r2SCAN gives a substitutional Cd impurity at the Ag site in Mg₂AgGaSe₄ (space group I4̄2m) (1/8 substitution) a theoretical largest eigenvalue gap in the neighborhood of the Fermi level of 1.842 eV and a theoretical electronic gap between occupied and empty levels of 0.000 eV.

r2SCAN predicts that a (112̄0)-oriented surface of W₂MoCrN₄ (space group P6̄m2) (4.2 Å thick film) has a density of electronic states g(E) within roughly 0.2 eV on either side of the Fermi level of 0.359 states/eV per atom.

HSEsol predicts that a (001) slab of RaCrS₂ (thickness ≈ 9 Å, indices referred to the ordered cell, Te substituted for the outermost S) has a largest atomic spin magnetic moment of 3.505 μB.

rVV10 gives a substitutional W impurity at the In site in rock-salt indium phosphide (space group Fm3̄m) (1/16 substitution) a density of electronic states g(E) within roughly 0.4 eV on either side of the Fermi level of 0.411 states/eV per atom.